DFT results

- PdGeO4 (space group C2/m), at a temperature of 300 K: r²SCAN+rVV10 cubic anharmonicity of the forces at classical thermal amplitudes as a percentage of the harmonic term 12, 100 × τ_4ph⁻¹/τ_total⁻¹ for heat-carrying modes 3, Wigner coherence term as a percentage of total κL 0.00
- Hg2Mn3O8 (space group C2/m), at a temperature of 600 K: r²SCAN+U cubic anharmonicity of the forces at classical thermal amplitudes as a percentage of the harmonic term 20, 100 × τ_4ph⁻¹/τ_total⁻¹ for heat-carrying modes 13, Wigner coherence term as a percentage of total κL 18
- MgZnTe2 (space group P-4m2), at a temperature of 300 K: r²SCAN+rVV10 cubic anharmonicity of the forces at classical thermal amplitudes as a percentage of the harmonic term 22, 100 × τ_4ph⁻¹/τ_total⁻¹ for heat-carrying modes 21, Wigner coherence term as a percentage of total κL 0.00
- orthorhombic perovskite LaCrO3, at a temperature of 300 K: r²SCAN+U cubic anharmonicity of the forces at classical thermal amplitudes as a percentage of the harmonic term 13, 100 × τ_4ph⁻¹/τ_total⁻¹ for heat-carrying modes 6, Wigner coherence term as a percentage of total κL 7
- BaCdAs2O7 (space group P-1), at a temperature of 300 K: r2SCAN meta-GGA cubic anharmonicity of the forces at classical thermal amplitudes as a percentage of the harmonic term 16, 100 × τ_4ph⁻¹/τ_total⁻¹ for heat-carrying modes 12, Wigner coherence term as a percentage of total κL 22
- Tl2TeS3 (space group Pnma), at a temperature of 300 K: r²SCAN+rVV10 cubic anharmonicity of the forces at classical thermal amplitudes as a percentage of the harmonic term 22, 100 × τ_4ph⁻¹/τ_total⁻¹ for heat-carrying modes 16, Wigner coherence term as a percentage of total κL 23
- byströmite (MgSb2O6), at a temperature of 300 K: r2SCAN meta-GGA cubic anharmonicity of the forces at classical thermal amplitudes as a percentage of the harmonic term 13, 100 × τ_4ph⁻¹/τ_total⁻¹ for heat-carrying modes 3, Wigner coherence term as a percentage of total κL 1
- CaSc2TiO6 (space group R3), at a temperature of 300 K: r2SCAN meta-GGA cubic anharmonicity of the forces at classical thermal amplitudes as a percentage of the harmonic term 14, 100 × τ_4ph⁻¹/τ_total⁻¹ for heat-carrying modes 4, Wigner coherence term as a percentage of total κL 8
- CaLa2B10O19 (space group C2), at a temperature of 600 K: r2SCAN meta-GGA cubic anharmonicity of the forces at classical thermal amplitudes as a percentage of the harmonic term 16, 100 × τ_4ph⁻¹/τ_total⁻¹ for heat-carrying modes 14, Wigner coherence term as a percentage of total κL 28
- θ-AlF3, at a temperature of 600 K: r2SCAN meta-GGA cubic anharmonicity of the forces at classical thermal amplitudes as a percentage of the harmonic term 21, 100 × τ_4ph⁻¹/τ_total⁻¹ for heat-carrying modes 16, Wigner coherence term as a percentage of total κL 53
- beta-LaSc3(BO3)4 (space group R32), at 600 K: r2SCAN meta-GGA cubic anharmonicity of the forces at classical thermal amplitudes as a percentage of the harmonic term 18, 100 × τ_4ph⁻¹/τ_total⁻¹ for heat-carrying modes 35, Wigner coherence term as a percentage of total κL 52
- SrScRuO6 (space group P312), at a temperature of 300 K: r2SCAN meta-GGA cubic anharmonicity of the forces at classical thermal amplitudes as a percentage of the harmonic term 18, 100 × τ_4ph⁻¹/τ_total⁻¹ for heat-carrying modes 10, Wigner coherence term as a percentage of total κL 12
- NaGaSi2O6 (space group C2/c), at 600 K: r2SCAN meta-GGA cubic anharmonicity of the forces at classical thermal amplitudes as a percentage of the harmonic term 19, 100 × τ_4ph⁻¹/τ_total⁻¹ for heat-carrying modes 16, Wigner coherence term as a percentage of total κL 22
- Ga2GeO5 (space group Cmcm), at a temperature of 300 K: r2SCAN meta-GGA cubic anharmonicity of the forces at classical thermal amplitudes as a percentage of the harmonic term 13, 100 × τ_4ph⁻¹/τ_total⁻¹ for heat-carrying modes 20, Wigner coherence term as a percentage of total κL 18
- BaMgBiF (space group P4/nmm), at a temperature of 600 K: r²SCAN+rVV10 cubic anharmonicity of the forces at classical thermal amplitudes as a percentage of the harmonic term 29, 100 × τ_4ph⁻¹/τ_total⁻¹ for heat-carrying modes 14, Wigner coherence term as a percentage of total κL 7
- CaHfSi2O7 (space group C2), at a temperature of 600 K: r2SCAN meta-GGA cubic anharmonicity of the forces at classical thermal amplitudes as a percentage of the harmonic term 19, 100 × τ_4ph⁻¹/τ_total⁻¹ for heat-carrying modes 26, Wigner coherence term as a percentage of total κL 34
- AlPoBr (space group P21/c), at 600 K: r²SCAN+rVV10 cubic anharmonicity of the forces at classical thermal amplitudes as a percentage of the harmonic term 26, 100 × τ_4ph⁻¹/τ_total⁻¹ for heat-carrying modes 26, Wigner coherence term as a percentage of total κL 18
- LaAs2P (space group Pm), at a temperature of 300 K: r2SCAN meta-GGA cubic anharmonicity of the forces at classical thermal amplitudes as a percentage of the harmonic term 18, 100 × τ_4ph⁻¹/τ_total⁻¹ for heat-carrying modes 6, Wigner coherence term as a percentage of total κL 1
- Ca3Al2P4 (space group C2/c), at a temperature of 600 K: r2SCAN meta-GGA cubic anharmonicity of the forces at classical thermal amplitudes as a percentage of the harmonic term 24, 100 × τ_4ph⁻¹/τ_total⁻¹ for heat-carrying modes 23, Wigner coherence term as a percentage of total κL 30
- MnPt3Se8 (space group R-3m), at a temperature of 600 K: r²SCAN+rVV10 cubic anharmonicity of the forces at classical thermal amplitudes as a percentage of the harmonic term 22, 100 × τ_4ph⁻¹/τ_total⁻¹ for heat-carrying modes 10, Wigner coherence term as a percentage of total κL 1
- strontiofluorite (SrF2), at a temperature of 300 K: r2SCAN meta-GGA cubic anharmonicity of the forces at classical thermal amplitudes as a percentage of the harmonic term 21, 100 × τ_4ph⁻¹/τ_total⁻¹ for heat-carrying modes 9, Wigner coherence term as a percentage of total κL 2
- NiPt2O6 (space group P-31m), at a temperature of 600 K: r²SCAN+U cubic anharmonicity of the forces at classical thermal amplitudes as a percentage of the harmonic term 18, 100 × τ_4ph⁻¹/τ_total⁻¹ for heat-carrying modes 11, Wigner coherence term as a percentage of total κL 3
- 1T-HfSe2 (space group P-3m1), at a temperature of 300 K: r²SCAN+rVV10 cubic anharmonicity of the forces at classical thermal amplitudes as a percentage of the harmonic term 17, 100 × τ_4ph⁻¹/τ_total⁻¹ for heat-carrying modes 6, Wigner coherence term as a percentage of total κL 1
- CdGaAsS (space group R3m), at a temperature of 600 K: r2SCAN meta-GGA cubic anharmonicity of the forces at classical thermal amplitudes as a percentage of the harmonic term 26, 100 × τ_4ph⁻¹/τ_total⁻¹ for heat-carrying modes 26, Wigner coherence term as a percentage of total κL 1
- NiAs-type BaO, at a temperature of 300 K: r2SCAN meta-GGA cubic anharmonicity of the forces at classical thermal amplitudes as a percentage of the harmonic term 16, 100 × τ_4ph⁻¹/τ_total⁻¹ for heat-carrying modes 10, Wigner coherence term as a percentage of total κL 4
- LiDyP4O12 (space group C2/c), at a temperature of 300 K: r2SCAN meta-GGA cubic anharmonicity of the forces at classical thermal amplitudes as a percentage of the harmonic term 13, 100 × τ_4ph⁻¹/τ_total⁻¹ for heat-carrying modes 14, Wigner coherence term as a percentage of total κL 12
- BiTeI (space group P3m1), at a temperature of 600 K: r²SCAN+rVV10 cubic anharmonicity of the forces at classical thermal amplitudes as a percentage of the harmonic term 29, 100 × τ_4ph⁻¹/τ_total⁻¹ for heat-carrying modes 18, Wigner coherence term as a percentage of total κL 4
- MgAl2SiN4 (space group I-42m), at a temperature of 600 K: r2SCAN meta-GGA cubic anharmonicity of the forces at classical thermal amplitudes as a percentage of the harmonic term 17, 100 × τ_4ph⁻¹/τ_total⁻¹ for heat-carrying modes 5, Wigner coherence term as a percentage of total κL 1
- Pd5B2 (space group C2/c), at a temperature of 300 K: r2SCAN meta-GGA cubic anharmonicity of the forces at classical thermal amplitudes as a percentage of the harmonic term 19, 100 × τ_4ph⁻¹/τ_total⁻¹ for heat-carrying modes 11, Wigner coherence term as a percentage of total κL 14
- Ba2HfO2S2 (space group I4/mmm), at 300 K: r2SCAN meta-GGA cubic anharmonicity of the forces at classical thermal amplitudes as a percentage of the harmonic term 15, 100 × τ_4ph⁻¹/τ_total⁻¹ for heat-carrying modes 24, Wigner coherence term as a percentage of total κL 7
- AgGaGeO4 (space group I-4), at a temperature of 600 K: r2SCAN meta-GGA cubic anharmonicity of the forces at classical thermal amplitudes as a percentage of the harmonic term 24, 100 × τ_4ph⁻¹/τ_total⁻¹ for heat-carrying modes 30, Wigner coherence term as a percentage of total κL 27
- BiMnO3 (space group Pnma), at a temperature of 300 K: r²SCAN+U cubic anharmonicity of the forces at classical thermal amplitudes as a percentage of the harmonic term 16, 100 × τ_4ph⁻¹/τ_total⁻¹ for heat-carrying modes 21, Wigner coherence term as a percentage of total κL 35